## bare Si(100), with buckled dimers (p(2×2)) versus amorphous Si3N4 with 4.3 NH2 and 4.3 NH per nm², initial uptake of methylsilane with no inhibitor, gas-phase precursor at a pressure of 10 Pa
transition-state theory on HSE06-D3(BJ)//r2SCAN+rVV10 (no better than guessing on published processes) results
remark: r2SCAN+rVV10 missed its lab check on sticking probabilities; first steps on ideal surfaces, not a film's selectivity; one patch of a glass that a learned potential made; the limits are for a further step that takes 1 s or no time; the slab has a lower form; this approach missed its lab check on selectivity; uptake on bare Si may be too low
lower limit of the log10 uptake rate ratio (bare Si/Si3N4) at 600 °C: 7.7
upper limit at 600 °C of log10(uptake rate on bare Si / uptake rate on Si3N4): 8.8